Simulation summary

Q: What does DFT-r2SCAN give for alpha-cesium bifluoride [I4/mcm]?
A: The bulk modulus is 23 GPa.

Task: estimate the r²SCAN+U result for orthorhombic Fe₂V₂O₇ [Fdd2].
Answer: bulk modulus 67 GPa

Task: estimate the DFT-r2SCAN result for hexagonal YMgPd [P-62m].
Answer: bulk modulus 76 GPa

Task: estimate the DFT-r2SCAN result for monoclinic MnGeO₄ [P2/c].
Answer: bulk modulus 250 GPa